DFT results

Formula, Symmetry, Case, Method, Remark, Result
ScLa2, -, "(110) thin film, thickness ≈ 10 Å", HISS, -, density of electronic states g(E) within roughly 0.2 eV on either side of the Fermi level 1.159 states/eV per atom
chromium monosilicide, P4/nmm, "(101) surface plane, 10.3 Å slab", DFT-r2SCAN, -, density of electronic states g(E) within roughly 0.2 eV on either side of the Fermi level 0.386 states/eV per atom
CoTiSi, P2_1/m, "(010) surface plane, 3.6 Å slab", PBEsol+SOC, -, density of electronic states g(E) within roughly 0.2 eV on either side of the Fermi level 0.898 states/eV per atom; largest local spin magnetic moment μ_spin 0.526 μB; maximum absolute m_orb over all atomic sites 0.002 μB
Au5AgZn4, P4/mmm, "(110) surface, 8.6 Å film", DFT-r2SCAN, -, density of electronic states g(E) within roughly 0.2 eV on either side of the Fermi level 0.276 states/eV per atom
Zr2CSi, Pmn21, "(100) surface, 9.6 Å film", TM, -, density of electronic states g(E) within roughly 0.2 eV on either side of the Fermi level 0.355 states/eV per atom
Zn5Rh6B, Immm, "(001) surface plane, 6.1 Å slab", vdW-DF2, -, density of electronic states g(E) within roughly 0.2 eV on either side of the Fermi level 0.904 states/eV per atom
BaRh2Sb, R-3m, "(10-10) surface, 3.9 Å film", EV93, "doubtful: the average over energy may be far from the value at the Fermi level itself, and can even change the other way", density of electronic states g(E) within roughly 0.2 eV on either side of the Fermi level 0.544 states/eV per atom
SrCa2Au3, P4/mmm, "(110) surface, 5.1 Å film", r²SCAN+SOC, doubtful, density of electronic states g(E) within roughly 0.2 eV on either side of the Fermi level 0.709 states/eV per atom
VTi2Si3, Amm2, "(010) surface plane, 5.6 Å slab", DFT-HSE06, -, density of electronic states g(E) within roughly 0.2 eV on either side of the Fermi level 0.393 states/eV per atom
MgLa2, Cmcm, "(100) surface, 3.8 Å film", HSE12s, doubtful, density of electronic states g(E) within roughly 0.2 eV on either side of the Fermi level 1.194 states/eV per atom
VSi2O6, C2/c, "(001) surface plane, 7.5 Å slab", DFT-PBEsol, -, density of electronic states g(E) within roughly 0.2 eV on either side of the Fermi level 0.320 states/eV per atom; spin polarization ratio near the Fermi energy 99.59 %; largest local spin magnetic moment μ_spin 1.576 μB
B2 neptunium monotelluride, -, -, DFT-HSE06, -, density of electronic states g(E) within roughly 0.2 eV on either side of the Fermi level 1.344 states/eV per atom; spin polarization ratio near the Fermi energy 91.65 %; largest local spin magnetic moment μ_spin 4.176 μB
Al2CoHf, -, "(001) thin film, thickness: approx. 13 Å, indexing: ordered cell, substitution: Ga for outermost Al", DFT-r2SCAN, -, density of electronic states g(E) within roughly 0.2 eV on either side of the Fermi level 0.398 states/eV per atom
Au4ZrSc5, P4/mmm, -, DFT-PBEsol, -, density of electronic states g(E) within roughly 0.2 eV on either side of the Fermi level 0.903 states/eV per atom
V2Mo2Al3, R-3m, -, AM05, -, density of electronic states g(E) within roughly 0.2 eV on either side of the Fermi level 0.769 states/eV per atom
BiAuSr, P-6m2, "(11-20) surface plane, 9.5 Å slab", r²SCAN+D3(BJ)-ATM, -, density of electronic states g(E) within roughly 0.2 eV on either side of the Fermi level 0.292 states/eV per atom
IrRh2Pt, R-3m, "(11-20) surface, 6.8 Å film", vdW-DF-cx, -, density of electronic states g(E) within roughly 0.2 eV on either side of the Fermi level 1.623 states/eV per atom
Sn2Nb, I4/mmm, "(100) surface plane, 7.3 Å slab", DFT-HSE06, -, density of electronic states g(E) within roughly 0.2 eV on either side of the Fermi level 0.424 states/eV per atom
BaSrZn2SiSn, P3m1, "(11-20) surface, 6.7 Å film", DFT-PBEsol, -, density of electronic states g(E) within roughly 0.2 eV on either side of the Fermi level 0.577 states/eV per atom
Sc4SiTe3, I4/mmm, "(100) surface plane, 11.4 Å slab", GAM, -, density of electronic states g(E) within roughly 0.2 eV on either side of the Fermi level 0.517 states/eV per atom
Ta2WCu, -, "(110) film, about 9 Å thick", DFT-HSE06, -, density of electronic states g(E) within roughly 0.2 eV on either side of the Fermi level 0.602 states/eV per atom
Mg2HfPt3, P-3m1, "(10-10) surface, 7.9 Å film", DFT-r2SCAN, -, density of electronic states g(E) within roughly 0.2 eV on either side of the Fermi level 0.419 states/eV per atom
InZnAu2Ba, I-4m2, "(100) surface plane, 4.5 Å slab", vdW-DF-cx, -, density of electronic states g(E) within roughly 0.2 eV on either side of the Fermi level 0.548 states/eV per atom
RhRuTaGe, I-4m2, "(100) surface plane, 6.0 Å slab", r²SCAN+D3(BJ), -, density of electronic states g(E) within roughly 0.2 eV on either side of the Fermi level 0.778 states/eV per atom